crystal & symmetry & system & theory & result \\
\hline
ScZnGa & P-62m & - & PET-OMat-S (machine-learned potential) & lowest optical phonon at the zone centre (negative if imaginary) 61.46 cm⁻¹ \\
Ba3Ge2O6Sr & P-3m1, No. 164 & -2% biaxial strain in the (10-10) plane & HSE06 & calculated smallest direct gap 3.192 eV; hole mass (harmonic mean over directions) 1.033 m_e; energy relative to the unstrained cell 3.570 meV/atom; mean in-plane stress, positive in tension -1.849 GPa \\
ordered Ta1.5Nb0.5Si & Cmcm, No. 63 & - & PET-OMAD-S (machine-learned potential) & shear modulus (Hill average) 83.82 GPa; Young's modulus (Hill average) 218.1 GPa; Poisson's ratio (Hill average) 0.301; longitudinal speed of sound in a polycrystal 4.939 km/s; transverse speed of sound in a polycrystal 2.635 km/s; elastic Debye temperature 348.8 K \\
AgAl3 & P63/mmc, No. 194 & - & HSE06 & calculated band gap 0.0 eV \\